Q: What does GGA-PBE give for orthorhombic Ti₃ZrSi₈ in C222?
A: The D(E) averaged from about 0.4 eV below to about 0.4 eV above EF is 0.356 states/eV per atom.

Task: estimate the rev-vdW-DF2 result for orthorhombic VTa₅C₆ in Pmmm.
Answer: D(E) averaged from about 0.4 eV below to about 0.4 eV above EF 0.402 states/eV per atom